First-principles data

With HSE, we obtain for Ga at the In position in Mg7In [Fm-3m, no. 225] (1/8 substitution) a substitution energy of 0.14 eV. With PET-OMat-S (machine-learned potential), we obtain for I substituting for Se (next to 3 Zr) in ZrPtSe2Te2 [P3m1] (1 in 8) (remark: doubtful: it includes the strain energy of another functional's geometry) a substitution energy of 0.47 eV.